Computed values

| crystal | symmetry | theory | cell volume per atom [Å³/atom] |
|---|---|---|---|
| Li3ScNi2 | P4/mmm | r2SCAN meta-GGA | 15.4 |